rev-vdW-DF2 predicts that NaAg4Sb2 (space group R-3m) (+3% uniaxial strain along [1-100]) has a mean density of states in a window of roughly ±0.2 eV centred on EF of 0.312 states/eV per atom, a strain-induced change in total energy of 1.947 meV/atom and a σ (uniaxial, tension positive) of 0.818 GPa.
DFT (r2SCAN) predicts that tetragonal Co1 Ge2 Si2 W1 (space group P4/mmm, no. 123) (on the lattice of WMoGe2Si2) has a mean density of states in a window of roughly ±0.2 eV centred on EF of 0.313 states/eV per atom.
DFT (LDA) gives La2TiMnS6 (space group Fm-3m) a mean density of states in a window of roughly ±0.2 eV centred on EF of 0.500 states/eV per atom, a DOS spin polarization near EF of -24.18 % and a largest local magnetic moment (spin contribution) of 2.012 μB.
rSCAN predicts that orthorhombic barium monogermanide (BaGe) (space group Cmcm, no. 63) (on the lattice of BaPb) has a mean density of states in a window of roughly ±0.2 eV centred on EF of 0.281 states/eV per atom and a Fermi velocity averaged over the Fermi surface of 4.851 10⁵ m/s.
DFT (PBEsol) gives hexagonal Au1 In1 Pd1 (space group P63/mmc, no. 194) a mean density of states in a window of roughly ±0.2 eV centred on EF of 0.334 states/eV per atom.
In the lab, Sr (Fm-3m) shows a shear modulus of 6.08 GPa, a Poisson's ratio of 0.284 and a longitudinal speed of sound of 2780 m/s (293 K). In the lab, Sr (α (A1), Fm-3m) shows a Young's modulus of 15.7 GPa (298 K). AM05 predicts that hcp strontium has a mean density of states in a window of roughly ±0.2 eV centred on EF of 1.522 states/eV per atom, a Hill shear modulus of 6.74 GPa, a VRH-averaged elastic modulus E of 16.97 GPa, a total energy with respect to the face-centered cubic phase of 9.48 meV/atom, a ν_VRH of 0.259 and a polycrystalline P-wave velocity of 2.769 km/s.
DFT (r2SCAN) gives rhombohedral C2 Ti1 V1 (space group R-3m, no. 166) (-2% biaxial strain in the (11-20) plane) a mean density of states in a window of roughly ±0.2 eV centred on EF of 0.386 states/eV per atom, a Fermi velocity averaged over the Fermi surface of 4.381 10⁵ m/s, a strain-induced change in total energy of 16.23 meV/atom and a mean biaxial stress (tension positive) of -13.98 GPa.
DFT (PBE) predicts that orthorhombic C1 Hf4 N3 (space group Cmmm, no. 65) (+1% biaxial strain in the (001) plane) has a mean density of states in a window of roughly ±0.2 eV centred on EF of 0.275 states/eV per atom, a strain-induced change in total energy of 3.892 meV/atom and a mean biaxial stress (tension positive) of 5.093 GPa.
PW91+SOC gives a nanosheet of Sn1 Te4 Zr1 a mean density of states in a window of roughly ±0.2 eV centred on EF of 0.350 states/eV per atom.
DFT (PBEsol) gives tetragonal Cr1 Mo1 O6 (space group P4/mmm, no. 123) a mean density of states in a window of roughly ±0.2 eV centred on EF of 0.438 states/eV per atom, a DOS spin polarization near EF of -24.65 % and a largest local magnetic moment (spin contribution) of 0.156 μB.
PBE+D3(BJ) predicts that In2SbBr (space group P-6m2) (at 2 GPa) has a mean density of states in a window of roughly ±0.2 eV centred on EF of 0.372 states/eV per atom.
DFT (PBEsol) gives cubic Cd2 Sc1 (space group Fd-3m, no. 227) (on the lattice of ScAl2) a mean density of states in a window of roughly ±0.2 eV centred on EF of 1.093 states/eV per atom.